Calculated properties

We ran CCSD(T)//ωB97X-D3(BJ) on the addition channel of the gas-phase MoO₂Br₂ + HI reaction leading to MoO(OH)Br₂I (remark: not checked against measurements) and found that its enthalpy of reaction at 298 K is 13.8 kJ/mol.
We ran PBEsol on interstitial Cu in HfZrO4 in Pc (an ordered alloy, in the lowest form on its migration path) (remark: a rival form or path lies close; not checked against measurements) and found that its defect relaxation volume in charge state +1 at EF = E_VBM is 8.3 Å3 and its charge-state +1 relaxation volume, Fermi level pinned to the conduction band edge is 10.6 Å3.
When the reaction AsH3(g) + CH3* → AsH2* + CH4(g) (exchange with a surface group; the molecule's H atom bonds to the surface group's C atom, and the rest of the molecule stays on the surface) at a surface Al atom on otherwise clean AlAs(110) surface (As-H at a neighbouring site, 1.36 nm² periodic surface cell) is calculated with HSE06-D3(BJ)//r2SCAN+rVV10 (remark: not checked against measurements; the barrier may be largely the molecule's release from another site), the Ea from the adsorbed state is 1.75 eV, the ETS relative to separated reactants is 0.62 eV and the ΔE‡_rev (adsorbed products) is 1.52 eV.
We ran PBE0-D3(BJ)//ωB97X-D3(BJ) on the gas-phase dissociative ionization e⁻ + AlEt → Al⁺ + C2H5 + 2 e⁻ (remark: not checked against measurements) and found that its Eth (thermochemical, 0 K) is 8.72 eV.
When tin-doped ZrO₂ in the polar Pca2_1 phase, Sn on 25% of cation sites (stress-free, Zr₂₄Sn₈O₆₄ SQS supercell, one configuration) is calculated with LDA (remark: not checked against measurements), the a-axis length is 5.233 Å, the b lattice parameter is 5.005 Å and the cell parameter c is 5.041 Å.
When Taᵢ in rhombohedral molybdenum disulfide (Δμi = 0 for all elements, relative to the elemental phases) is calculated with r2SCAN+rVV10 with HSE06 band edges (remark: a lower state may be missing; not checked against measurements), the E_form (EF at midgap) is 2.68 eV and the most stable charge state with the Fermi level at midgap is 1 e.
When the band of the Ge-H stretch of GeH bonded to Cl and two Si (one mode per cell) at the reacting site before the step Cl* + H* → HCl(g) (with one atom from each of two neighbouring top atoms that aren't dimerised (GeH-Cl and GeH-H); each site atom also has an outer H) on Si(001)-(2×1):H surface (termination intact outside the sites involved) (2.4 nm² surface cell) is calculated with PBEsol (remark: not checked against measurements), the out-of-plane IR intensity per cell is 0.3 km/mol.
We ran HSE06-D3(BJ)//r2SCAN+rVV10 on the reaction WF6 → WF5* + F* (dissociative adsorption) on uncovered (10-10) face of ZnO in the wurtzite structure (1.34 nm² supercell) (remark: r2SCAN+rVV10 missed its lab check on barriers) and found that its Ea from the adsorbed state is 0.31 eV, its ETS relative to separated reactants is -1.75 eV and its reverse activation barrier Ea(rev) is 0.17 eV.
We ran HSE06 on L12 zirconium trialuminide in Pm-3m (r2SCAN-relaxed structure) and found that its ballistic-limit conductance per cross-sectional area, current crossing the (001) plane is 0.764 ×10¹⁵ S/m², its ballistic-limit conductance per cross-sectional area, current crossing the (110) plane is 0.763 ×10¹⁵ S/m² and its ballistic-limit conductance per cross-sectional area, current crossing the (111) plane is 0.756 ×10¹⁵ S/m².
When an O atom (bonded to 1 Ga and 2 Zn at 1.80 to 1.91 Å) in amorphous InGaZnO₄ cooled from the melt at 3 K/ps (quenched sample no. 2, free of defects) is calculated with r2SCAN with semicore states (remark: such values missed their lab check; a learned potential made the glass), the oxygen-17 quadrupolar coupling C_Q is 5.69 MHz.
When a Si dangling bond (backed by three Si, a model of the Pb1 centre) near the interface of SiO2 on Si(001) (model 2) (1.1 Å into the Si from interface 2, total charge 0, reaction: Si• + H2 → Si-H + H) is calculated with r2SCAN (remark: one path at one site in one model; the released atom ends up bonded, not free; only H's modes are counted; the same calculation in HSE06 missed its lab check), the forward-barrier shift from zero-point motion with hydrogen is -0.100 eV, the ZPE correction to the forward barrier (D) is -0.071 eV, the ΔZPE of the reverse barrier with hydrogen is -0.118 eV, the ΔZPE‡_rev (D) is -0.083 eV, the ΔZPE of reaction for H is 0.017 eV and the ZPE correction to the reaction energy (D) is 0.012 eV.
We ran RPBE//rev-vdW-DF2 on the CHCHCHC/Ru(10-11) adsorption system (remark: the same calculation in rev-vdW-DF2 missed its lab check) and found that its formation energy w.r.t. CH₄(g) + H₂(g) is 4.15 eV.
When bis(cyclopentadienyl)dimethylhafnium adsorbed on a full inhibitor layer of (dimethylamino)trimethylsilane (bound by SiMe3(NMe2) + H* → SiC3H9* + C2H7N; 2.5 per nm²), less one molecule per cell, on amorphous HfO₂ with 6.7 OH/nm² (surface cell area 1.19 nm²) is calculated with r2SCAN+rVV10 (remark: one patch of a glass that a learned potential made), the closest H···O contact, H of the molecule to O of the surface is 2.33 Å, the Hf height of the precursor above the pristine layer's top heavy atom is -0.9 Å and the sum of the Bader net atomic charges over the adsorbed molecule is 0.00 e.
When an O atom (bonded to 2 In and 1 Ga; 3.71 Å from the defect) at an O vacancy (charge 0; the missing O was bonded to 3 In; nearest metals In at 1.7 Å, In at 1.9 Å, In at 2.6 Å, Ga at 3.4 Å and Ga at 3.5 Å) in amorphous In-Ga oxide (In:Ga = 1:1) is calculated with HSE06 on r2SCAN geometries (remark: such values missed their lab check; a learned potential made the glass), the oxygen-17 quadrupolar coupling C_Q is 3.82 MHz.
We ran a mean-field microkinetic model on r2SCAN+rVV10//rev-vdW-DF2 (worse than guessing on published processes) on thermal ALD of CuAl2 on Al-terminated θ-CuAl2(001) from [Cu(iPr-amd)]2, then Al(CH3)2Cl, then H2 (doses: 10 Pa for 2 s then 100 Pa for 10 s then 100 Pa for 10 s, with 5 s purges, iPr-amd: N,N'-diisopropylacetamidinate) (remark: this model missed its lab check; the precursor already loosens a ligand as it lands; the model has no sink for the precursor's carbon, so any that stays limits growth; saturation is unsure, as dense layers rebuild the surface; growth, off the film's composition, with solid AlN favoured; the co-reactant alone keeps depositing its own metal; not yet steady) and found that its net growth per cycle (GPC) of Al at 300 °C is 0.70 atoms/nm² and its net growth per cycle (GPC) of Cu at 300 °C is 0.66 atoms/nm².
We ran PBEsol on wurtzite AlN co-doped with Mg (25% of cation sites) and Ta (12.5% of cation sites) (stress-free, Al₃₀Mg₁₂Ta₆N₄₈ SQS supercell, one configuration, monodomain) (remark: not checked against measurements) and found that its e33 is 2.15 C/m², its e31 is -0.59 C/m², its e15 is -0.29 C/m² and its e31,eff of a substrate-clamped thin film is -1.72 C/m².
When Ag in place of one Pd atom 2.3 Å below the Pd(111) surface is calculated with BEEF-vdW on rescaled rev-vdW-DF2 geometries (remark: the same calculation in rev-vdW-DF2 missed its lab check on pure metals), the energy to replace one palladium atom with silver using the elemental solids as reservoirs is -0.12 eV and the energy of the impurity at this site relative to the same kind of site 4.5 Å deep (negative means more stable here) is -0.06 eV.
When N on O's site in amorphous In-Ga-Zn oxide (In:Ga:Zn = 5:1:6) (at an O site originally bonded to In at 1.99 Å, In at 2.19 Å, In at 2.20 Å, In at 2.24 Å, Fermi level at the conduction band minimum, against ½N2 and ½O2) is calculated with r2SCAN (remark: a learned potential made the glass; not checked against measurements, and a related check on crystals missed; one site in one model), the energy required to form the defect in charge state +1 is 5.25 eV and the energy required to form the defect in charge state -1 is 3.69 eV.
When Ti(cyclo[CCHCHCHCH])Cl₃* dissociation to TiCl₃* + cyclo[CCHCHCHCH]* over the N/Ti-terminated (100) facet of TiN is calculated with harmonic transition-state theory on rev-vdW-DF2 (remark: this method missed its lab check on barriers; close to its periodic image, so may depend on the cell's size), the log₁₀ of the forward rate constant kf (s⁻¹) at 200 °C is -8.3, the log₁₀ of the forward rate constant kf (s⁻¹) at 300 °C is -4.6, the log₁₀ of the forward rate constant kf (s⁻¹) at 400 °C is -2.0 and the base-10 logarithm of the per-site reverse rate constant in s⁻¹ at 300 °C and unit coverages is 8.5.
When the reaction N-H* + Hf(MeCp)2Me2 → N-Hf(MeCp)2Me* + CH4 (with that N pulled off the surface in the product's settled form, so that the unit has no bond to the surface; Hf(MeCp)2Me2 = dimethylbis(methylcyclopentadienyl)hafnium) on AlN(0001) slab in which three of every four top aluminum atoms carry NH₂ and the fourth carries NH₃ (at a gas pressure of 10 Pa, in a 1.00 nm² simulation cell) is calculated with transition-state theory on HSE06-D3(BJ)//r2SCAN+rVV10 (remark: r2SCAN+rVV10 missed its lab check on sticking probabilities; a product has no bond to the surface, and might desorb; the polar slab has an unscreened field; the saddle covers only part of the step), the log10(k_rev/s⁻¹) at 250 °C is -4.8.
When a (10-11) slab of Al₅W in P6₃22 (outer planes as cut: Al/W/Al/Al at depths of 0.0/0.3/0.6/1.0 Å) is calculated with r2SCAN+rVV10//rev-vdW-DF2 (remark: not checked against measurements), the γ_surf (at mid-range chemical potentials) is 2.4 J m-2.
We ran r2SCAN + harmonic transition-state theory on near-interface regular Si-Si bond in Si₄O₅N₂ on Si(001) (1.0 Å into the Si from interface 1, total charge +1, reaction: among the atoms of Si-H-Si, a step that breaks Si-H and Si-H and forms Si-Si and O-H) (remark: one path at one site in one model; a more direct path may be much lower; the products have a lower arrangement; only H's modes are counted; no tunnelling; not checked against measurements) and found that its kr,H/kr,D at 125 °C is 4.8 and its kr,H/kr,D at 400 °C is 2.6.
When the gas-phase dissociative ionization e⁻ + InMe(acac) → In(acac)⁺ + CH3 + 2 e⁻ (acac: acetylacetonato) is calculated with PBE0-D3(BJ)//ωB97X-D3(BJ) (remark: not checked against measurements), the Eth (thermochemical, 0 K) is 8.52 eV.
We ran RPBE//rev-vdW-DF2 on the reaction 6 Al(N(CH3)2)3(g) + 1/2 [ScI3]2(g) → Al3Sc(s) + 3 AlI(g) + 18 CH3NCH2(g) + 9 H2(g) (remark: this method missed its lab check, putting depositions too far uphill) and found that its electronic reaction energy ΔEr is 25.28 eV, its thermodynamic driving force as ΔG of reaction at 200 °C, each gas at 1 bar is 5.04 eV, its thermodynamic driving force as ΔG of reaction at 300 °C, each gas at 1 bar is 1.51 eV and its thermodynamic driving force as ΔG of reaction at 400 °C, each gas at 1 bar is -2.03 eV.
When the Co + Re system (two neutral atoms in free space) (lowest state found, impact parameter b = 0, vs. Ecm) is calculated with scalar-relativistic ωB97M-V (remark: not checked against measurements; lacks spin-orbit coupling, which matters here), the classical turning point at 1 eV is 1.877 Å, the classical turning point at 3 eV is 1.733 Å, the classical turning point at 10 eV is 1.488 Å, the classical turning point at 30 eV is 1.281 Å and the classical turning point at 100 eV is 1.055 Å.
We ran HSE06 on W-site Mg in free-standing 2H-WSe₂ single layer (remark: not checked against measurements) and found that its neutral-state formation energy with hcp magnesium and body-centred cubic tungsten as the reference phases is 2.83 eV.
We ran ωB97M-V//ωB97X-D3(BJ) on Mo(CO)₂(PH₃) → Mo(CO)₂ + PH₃ (gas phase) (remark: not checked against measurements; a ground state's spin is unsure) and found that its BDE at 0 K is 1.76 eV.
When an isolated pair of neutral Si and Rb atoms (lowest electronic state found, classical scattering by the repulsive part of the potential, by centre-of-mass energy) is calculated with scalar-relativistic r2SCAN (remark: not checked against measurements), the MTCS at 100 eV is 3.99 Å², the MTCS at 300 eV is 2.22 Å², the MTCS at 1000 eV is 1.05 Å² and the MTCS at 3000 eV is 0.489 Å².
We ran r2SCAN+rVV10 on a polar o-phase (Pca21) HfO₂ (100) film with 6 layers of metal ions and vacuum on both sides (polar axis c, 1×2 cell, bare, doped with 1 Al for Hf and 1 interstitial H per 51 Å² cell, dopants in the outermost cation layer) (remark: not checked against measurements; the doped film is only metastable) and found that its dopant solution energy (sources: corundum and H₂O, sink: monoclinic HfO₂) is -1.193 eV per Al and its dopant-induced shift in the vacuum-level step ΔE_vac (dopant side minus far side) is -0.14 eV.
We ran collision-limit rate theory on r2SCAN-D4//ωB97X-D3(BJ) on the ligand redistribution Nb(CH₃O)₅(g) + Al(CH₃)₃(g) → Nb(CH₃O)₄(CH₃)(g) + Al(CH₃O)(CH₃)₂(g) (remark: not checked against measurements; no saddle was found, and the real rate may be far lower; the pair may be trapped as a complex) and found that its upper limit to log₁₀ k at 100 °C (high-pressure limit, k in cm³ molecule⁻¹ s⁻¹) is -9.6, its upper limit to log₁₀ k at 200 °C (high-pressure limit, k in cm³ molecule⁻¹ s⁻¹) is -9.5, its upper limit to log₁₀ k at 300 °C (high-pressure limit, k in cm³ molecule⁻¹ s⁻¹) is -9.5 and its upper limit to log₁₀ k at 400 °C (high-pressure limit, k in cm³ molecule⁻¹ s⁻¹) is -9.4.
When the dissociation of adsorbed PF₂O into adsorbed PFO and F on Ir(111) is calculated with rev-vdW-DF2, the P-F bond length in the transition state (breaking bond) is 2.41 Å, the absolute value of the transition-state imaginary frequency, frozen slab is 221 cm^-1, the transition-state net Bader charge of the adsorbate is -0.54 e and the zero-point energy correction to the forward activation energy is -0.05 eV.
We ran PBE0-D3(BJ) on the gas-phase reaction TaF3 → TaF2 + F (remark: a ground state's spin is unsure) and found that its bond dissociation enthalpy (BDE) at 298 K is 601.9 kJ/mol and its ΔS_rxn at 298 K and 1 bar is 146 J/(mol K).